Calculated properties

| compound | space group | method | remark | result |
|---|---|---|---|---|
| Sb2Te2Se | R3m, #160 | r2SCAN + spin-orbit coupling | The undoped crystal's own electrons and holes change the coefficient by 10 μV/K or more up to 10¹⁸ per cm³ at 300 K, up to 10¹⁹ at 600 K and up to 10²⁰ at 900 K, and the second set's often at heavier doping and lower temperature too. Those values hang on the gap, and on giving electrons and holes the same relaxation time. r2SCAN usually makes a gap too narrow. HSE06 gives these bands a gap of 0.28 eV | Seebeck coefficient S of the undoped material at 600 K 28 uV/K |
| NiPd3S4 | P4_2/m, #84 | HSE06 + spin-orbit coupling | - | Seebeck coefficient S of the undoped material at 600 K -294 uV/K; Seebeck coefficient S of the undoped material at 900 K -344 uV/K |
| ZrAs2 | Pnma, #62 | r2SCAN + spin-orbit coupling | The undoped crystal's own electrons and holes change the coefficient by 10 μV/K or more up to 10²⁰ per cm³ at 300 K, up to 10²¹ at 600 K and up to 10²¹ at 900 K, and the second set's often at heavier doping and lower temperature too. Those values, of which some even have their sign reversed, hang on the overlap, and on giving electrons and holes the same relaxation time. r2SCAN can close a real gap. HSE06 gives these bands no gap | Sb (undoped, 300 K) 11 uV/K |
| La2MgZnS5 | Cmc21 | HSE06 + spin-orbit coupling | - | intrinsic Seebeck coefficient along the a axis at 900 K -633 uV/K; Sb (undoped, 900 K) -21 uV/K |
| half-Heusler VRuSb | - | HSE06 + spin-orbit coupling | - | Seebeck coefficient S of the undoped material at 600 K 44 uV/K; Seebeck coefficient S of the undoped material at 900 K 77 uV/K |
| Ba8Bi4H2O | I4/mmm | r2SCAN + spin-orbit coupling | The undoped crystal's own electrons and holes change the coefficient by 10 μV/K or more up to 10¹⁸ per cm³ at 600 K and up to 10¹⁹ at 900 K, and the second set's often at heavier doping and lower temperature too. Those values hang on the gap, and on giving electrons and holes the same relaxation time. r2SCAN usually makes a gap too narrow | intrinsic Seebeck coefficient along the a axis at 300 K 1 uV/K; thermoelectric power of the undoped crystal parallel to the c axis at 300 K -243 uV/K; thermoelectric power of the undoped crystal parallel to the c axis at 600 K -110 uV/K |
| Ti2InC | P63/mmc | HSE06 + spin-orbit coupling | - | intrinsic Seebeck coefficient along the a axis at 300 K 8 uV/K; thermoelectric power of the undoped crystal parallel to the c axis at 300 K 3 uV/K; thermoelectric power of the undoped crystal parallel to the c axis at 600 K -3 uV/K |
| monoclinic NiP2 | C2/c, #15 | HSE06 + spin-orbit coupling | - | intrinsic S(600 K) along the σ_max axis -731 uV/K; intrinsic S(900 K) along the σ_max axis -499 uV/K; S (undoped, second-best conducting axis, 600 K) 514 uV/K; S (undoped, second-best conducting axis, 900 K) 338 uV/K; intrinsic S at T = 600 K along the principal axis with the smallest σ -87 uV/K; intrinsic S at T = 900 K along the principal axis with the smallest σ -111 uV/K |
| Rb5InPb8 | R-3m, #166 | HSE06 + spin-orbit coupling | - | Seebeck coefficient S of the undoped material at 900 K -29 uV/K |
| BiRe2O6 | C2/c | HSE06 + spin-orbit coupling | - | Seebeck coefficient S of the undoped material at 300 K -13 uV/K |
| Fe(C4H4N8)(SCN)2·2H2O | P-1, #2 | r2SCAN + spin-orbit coupling | The undoped crystal's own electrons and holes change the coefficient by 10 μV/K or more up to 10¹⁹ per cm³ at 600 K and up to 10²⁰ at 900 K, and the second set's often at heavier doping and lower temperature too. Those values hang on the gap, and on giving electrons and holes the same relaxation time. r2SCAN usually makes a gap too narrow; The holes are so heavy that they may hop rather than move in bands, which the calculation assumes | intrinsic S(300 K) along the σ_max axis 637 uV/K; S (undoped, second-best conducting axis, 300 K) -577 uV/K |
| ZrSe5 | Cmcm, #63 | HSE06 + spin-orbit coupling | - | Seebeck coefficient S of the undoped material at 300 K -17 uV/K; Seebeck coefficient S of the undoped material at 600 K -12 uV/K |
| TeSe | P1, #1 | r2SCAN + spin-orbit coupling | The undoped crystal's own electrons and holes change the coefficient by 10 μV/K or more up to 10¹⁸ per cm³ at 600 K and up to 10¹⁹ at 900 K, and the second set's often at heavier doping and lower temperature too. Those values hang on the gap, and on giving electrons and holes the same relaxation time. r2SCAN usually makes a gap too narrow. HSE06 gives these bands a gap of 0.86 eV | intrinsic S at T = 600 K along the principal axis with the smallest σ -111 uV/K; intrinsic S at T = 900 K along the principal axis with the smallest σ 1 uV/K |
| tetragonal CsPbBr3 | - | HSE06 + spin-orbit coupling | - | intrinsic Seebeck coefficient along the a axis at 600 K 87 uV/K; thermoelectric power of the undoped crystal parallel to the c axis at 600 K -118 uV/K |
| Zr2NiRuSb2 | I-42d, #122 | r2SCAN + spin-orbit coupling | The undoped crystal's own electrons and holes change the coefficient by 10 μV/K or more up to 10¹⁸ per cm³ at 600 K and up to 10¹⁹ at 900 K, and the second set's often at heavier doping and lower temperature too. Those values, of which some even have their sign reversed, hang on the gap, and on giving electrons and holes the same relaxation time. HSE06 gives these bands a gap of 0.83 eV | Seebeck coefficient S of the undoped material at 300 K 3 uV/K |
| Sr2CdUO6 | P2_1/c, #14 | r2SCAN + spin-orbit coupling | - | intrinsic S(900 K) along the σ_max axis 1125 uV/K; S (undoped, second-best conducting axis, 900 K) 1133 uV/K; intrinsic S at T = 900 K along the principal axis with the smallest σ 1135 uV/K |
| Rb2LiAlBi2 | Ibam, #72 | r2SCAN + spin-orbit coupling | The undoped crystal's own electrons and holes change the coefficient by 10 μV/K or more up to 10¹⁸ per cm³ at 600 K and up to 10¹⁹ at 900 K, and the second set's often at heavier doping and lower temperature too. Those values hang on the gap, and on giving electrons and holes the same relaxation time. r2SCAN usually makes a gap too narrow. HSE06 gives these bands a gap of 0.55 eV | Seebeck coefficient S of the undoped material at 900 K -18 uV/K |
| ScInS2 | R-3m | r2SCAN + spin-orbit coupling | The undoped crystal's own electrons and holes change the coefficient by 10 μV/K or more up to 10¹⁸ per cm³ at 600 K and up to 10¹⁹ at 900 K, and the second set's often at heavier doping and lower temperature too. Those values hang on the gap, and on giving electrons and holes the same relaxation time. r2SCAN usually makes a gap too narrow. HSE06 gives these bands a gap of 0.82 eV | intrinsic Seebeck coefficient along the a axis at 300 K 15 uV/K |
| Sr4RhNbO8 | Cmmm | r2SCAN + spin-orbit coupling | - | Sb (undoped, 900 K) 1261 uV/K; thermoelectric power of the undoped crystal parallel to the c axis at 900 K -858 uV/K |
| BaSrMgSb2 | Cmc2_1, #36 | HSE06 + spin-orbit coupling | - | Sb (undoped, 600 K) -70 uV/K |
| α-FeP4 | - | r2SCAN + spin-orbit coupling | The undoped crystal's own electrons and holes change the coefficient by 10 μV/K or more up to 10¹⁸ per cm³ at 900 K, and the second set's often at heavier doping and lower temperature too. Those values hang on the gap, and on giving electrons and holes the same relaxation time. r2SCAN usually makes a gap too narrow | Seebeck coefficient S of the undoped material at 600 K -276 uV/K |
| Sr4Bi2O | P2_1/m, #11 | r2SCAN + spin-orbit coupling | The undoped crystal's own electrons and holes change the coefficient by 10 μV/K or more up to 10¹⁹ per cm³ at 600 K and up to 10²⁰ at 900 K, and the second set's often at heavier doping and lower temperature too. Those values, of which some even have their sign reversed, hang on the gap, and on giving electrons and holes the same relaxation time. r2SCAN usually makes a gap too narrow. HSE06 gives these bands a gap of 0.14 eV | intrinsic S at T = 600 K along the principal axis with the smallest σ 8 uV/K |
| ordered AgIn0.5Ga0.5O2 | P-3m1, #164 | HSE06 + spin-orbit coupling | - | Seebeck coefficient S of the undoped material at 900 K -587 uV/K |
| HgGeSe | C2/m, #12 | r2SCAN + spin-orbit coupling | The undoped crystal's own electrons and holes change the coefficient by 10 μV/K or more up to 10²⁰ per cm³ at 300 K, up to 10²⁰ at 600 K and up to 10²⁰ at 900 K, and the second set's often at heavier doping and lower temperature too. Those values, of which some even have their sign reversed, hang on the overlap, and on giving electrons and holes the same relaxation time. r2SCAN can close a real gap. HSE06 gives these bands no gap | S (undoped, second-best conducting axis, 600 K) 3 uV/K; S (undoped, second-best conducting axis, 900 K) 8 uV/K |